{"formula": "VMo₃S₄Te₄", "sg": "#44", "case": "neutral v_S defect (next to 3 Mo), 24-atom cell", "xc": "rVV10", "mean outward shift of the defect site's first shell of neighbours [Å]": -0.020, "largest shift of a host atom [Å]": 0.121}